Simulation summary

TiIr3 (space group P63/mmc), Mo substituting for Ti, 1 in 6; r2SCAN; length of lattice vector a 5.479 Å; unit-cell edge length c 4.406 Å; average distance from the dopant site to its 12 nearest neighbors 2.724 Å; ΔV_atom/V_atom -0.062 %
Fe4CoGe2 (space group No. 166), gold atom occupying an iron lattice site (Au_Fe) (next to 3 Co, 7 Fe and 4 Ge), on 1 of 16 sublattice sites; r2SCAN; length of lattice vector a 4.079 Å; unit-cell edge length c 18.05 Å; average distance from the dopant site to its 14 nearest neighbors 2.755 Å; ΔV_atom/V_atom 2.113 %
MgScCu2 (space group Fm-3m), Sn substituting for Mg, 1 in 8; r2SCAN; length of lattice vector a 6.349 Å; average distance from the dopant site to its 8 nearest neighbors 2.784 Å; ΔV_atom/V_atom 0.042 %
TiHf5NbC7 (space group No. 8), boron atom occupying a carbon lattice site (B_C) (site 2 of 7), on 1 of 21 sublattice sites; r2SCAN; length of lattice vector a 5.623 Å; b 3.246 Å; unit-cell edge length c 18.55 Å; average distance from the dopant site to its 6 nearest neighbors 2.312 Å; ΔV_atom/V_atom 0.477 %
stannous sulfide (space group No. 38), aluminum atom occupying a tin lattice site (Al_Sn) (4-fold site), 8.33% Al doping; r2SCAN+rVV10; length of lattice vector a 3.948 Å; b 9.233 Å; unit-cell edge length c 8.279 Å; average distance from the dopant site to its 4 nearest neighbors 2.294 Å; ΔV_atom/V_atom -1.893 %
Sr2CdAg4Ga3 (space group No. 115); r2SCAN; length of lattice vector a 4.509 Å; unit-cell edge length c 11.11 Å; density ρ 6.823 g/cc; average nearest-neighbor distance 2.803 Å; average bond length from Cd to its 4 closest atoms 2.766 Å
SrMgH4 (space group No. 36), potassium atom occupying a strontium lattice site (K_Sr), 12.5% K doping; r2SCAN; length of lattice vector a 3.978 Å; b 13.44 Å; unit-cell edge length c 5.566 Å; average distance from the dopant site to its 10 nearest neighbors 2.763 Å; ΔV_atom/V_atom 0.036 %
ordered Cs0.5Rb1.5CdSn (space group No. 6); r2SCAN; length of lattice vector a 7.152 Å; b 6.785 Å; unit-cell edge length c 7.413 Å
ilmenite-type magnesium metagermanate, tellurium atom occupying a magnesium lattice site (Te_Mg), on 1 of 8 sublattice sites; HSE06; length of lattice vector a 5.001 Å; unit-cell edge length c 13.99 Å; average distance from the dopant site to its 6 nearest neighbors 2.512 Å; ΔV_atom/V_atom 4.463 %
RbGaH2 (space group No. 62), barium atom occupying a rubidium lattice site (Ba_Rb), on 1 of 16 sublattice sites; r2SCAN; length of lattice vector a 7.462 Å; b 4.567 Å; unit-cell edge length c 9.346 Å; average distance from the dopant site to its 8 nearest neighbors 2.876 Å; ΔV_atom/V_atom 0.299 %
CsKZnSn (space group No. 11), barium atom occupying a cesium lattice site (Ba_Cs), on 1 of 8 sublattice sites; PBEsol; length of lattice vector a 6.446 Å; b 6.213 Å; unit-cell edge length c 7.654 Å; average distance from the dopant site to its 14 nearest neighbors 3.925 Å; ΔV_atom/V_atom -2.654 %
Ba2ThAg2Se5 (space group No. 12); HSE06; length of lattice vector a 14.47 Å; b 4.392 Å; unit-cell edge length c 10.44 Å; density ρ 6.334 g/cc; average nearest-neighbor distance 2.810 Å; conventional unit cell angle β 117.9 degrees
Hf2Pt3Ni3 (space group No. 194); r2SCAN; length of lattice vector a 5.517 Å; unit-cell edge length c 8.839 Å
Pt2PdNi4 (space group R3m); r2SCAN; length of lattice vector a 2.668 Å; unit-cell edge length c 44.28 Å; density ρ 13.35 g/cc; average nearest-neighbor distance 2.543 Å; shortest nearest-neighbor distance 2.461 Å
RuNi2Cu (space group No. 8), platinum atom occupying a copper lattice site (Pt_Cu), on 1 of 9 sublattice sites; r2SCAN; length of lattice vector a 4.451 Å; b 2.569 Å; unit-cell edge length c 8.436 Å; average distance from the dopant site to its 12 nearest neighbors 2.608 Å; ΔV_atom/V_atom 0.944 %
TlSbP2S6 (space group No. 4), indium atom occupying a thallium lattice site (In_Tl), on 1 of 4 sublattice sites; HSE06; length of lattice vector a 6.694 Å; b 8.032 Å; unit-cell edge length c 9.800 Å; average distance from the dopant site to its 12 nearest neighbors 3.564 Å; ΔV_atom/V_atom -0.461 %
Ca2RhPdSn4 (space group No. 38), silver atom occupying a rhodium lattice site (Ag_Rh), on 1 of 4 sublattice sites; PBEsol; length of lattice vector a 7.410 Å; b 4.400 Å; unit-cell edge length c 11.02 Å; average distance from the dopant site to its 9 nearest neighbors 2.990 Å; ΔV_atom/V_atom 1.317 %
Ag2SiS3 (space group No. 14), manganese atom occupying a silver lattice site (Mn_Ag) (3-fold site), on 1 of 8 sublattice sites; PBEsol; length of lattice vector a 6.563 Å; b 6.514 Å; unit-cell edge length c 13.10 Å; average distance from the dopant site to its 3 nearest neighbors 2.321 Å; ΔV_atom/V_atom -0.055 %
In7As3Sb4 (space group C2/m); r2SCAN; length of lattice vector a 13.75 Å; b 4.145 Å; unit-cell edge length c 12.79 Å
BaRhAl6 (space group No. 123), thallium atom occupying an aluminum lattice site (Tl_Al) (next to 5 Al), on 1 of 24 sublattice sites; r2SCAN; length of lattice vector a 4.377 Å; unit-cell edge length c 8.648 Å; average distance from the dopant site to its 5 nearest neighbors 2.825 Å; ΔV_atom/V_atom 1.170 %
PtSeTe (space group C2/m), In substituting for Pt (next to 6 Se), 12.5% In; r2SCAN+D3(BJ); length of lattice vector a 12.51 Å; b 3.920 Å; unit-cell edge length c 12.43 Å; average distance from the dopant site to its 6 nearest neighbors 2.729 Å; ΔV_atom/V_atom 1.421 %
MoAs (space group P3m1); r2SCAN; length of lattice vector a 3.349 Å; unit-cell edge length c 3.326 Å
FePtPdNi (space group No. 119); PBEsol; length of lattice vector a 3.797 Å; unit-cell edge length c 7.222 Å; density ρ 13.27 g/cc; average nearest-neighbor distance 2.620 Å; shortest nearest-neighbor distance 2.620 Å
Zr3GeN (space group Cmcm), C substituting for N, 1 in 6; r2SCAN; length of lattice vector a 3.498 Å; b 11.20 Å; unit-cell edge length c 8.676 Å; average distance from the dopant site to its 6 nearest neighbors 2.309 Å; ΔV_atom/V_atom 0.595 %
Mg5YPt (space group No. 63); r2SCAN; length of lattice vector a 4.290 Å; b 10.07 Å; unit-cell edge length c 14.28 Å
Rb2CdGe (space group No. 63), antimony atom occupying a germanium lattice site (Sb_Ge), on 1 of 8 sublattice sites; r2SCAN; length of lattice vector a 11.04 Å; b 8.537 Å; unit-cell edge length c 6.395 Å; average distance from the dopant site to its 2 nearest neighbors 2.814 Å; ΔV_atom/V_atom 0.879 %
ordered In0.375Ga0.5Al0.125Sb (space group No. 6), selenium atom occupying an antimony lattice site (Se_Sb) (site 1 of 8), on 1 of 16 sublattice sites; r2SCAN; length of lattice vector a 7.733 Å; b 4.464 Å; unit-cell edge length c 14.69 Å; average distance from the dopant site to its 4 nearest neighbors 2.713 Å; ΔV_atom/V_atom -0.053 %
rock-salt cadmium monosulfide (space group No. 225), antimony atom occupying a cadmium lattice site (Sb_Cd), 12.5% Sb doping; r2SCAN; length of lattice vector a 5.497 Å; average distance from the dopant site to its 6 nearest neighbors 2.757 Å; ΔV_atom/V_atom 2.426 %
zircon-type gadolinium orthovanadate, silicon atom occupying a vanadium lattice site (Si_V), on 1 of 6 sublattice sites; PBEsol; length of lattice vector a 7.165 Å; unit-cell edge length c 6.278 Å; average distance from the dopant site to its 4 nearest neighbors 1.641 Å; ΔV_atom/V_atom -0.835 %
Y2MnNi3Ga4 (space group P-4m2); r2SCAN; length of lattice vector a 4.013 Å; unit-cell edge length c 10.27 Å
SnSi7 (space group P21/m); r2SCAN; length of lattice vector a 6.852 Å; b 3.909 Å; unit-cell edge length c 13.15 Å
ZrTiMoIr (space group No. 216); r2SCAN; length of lattice vector a 6.412 Å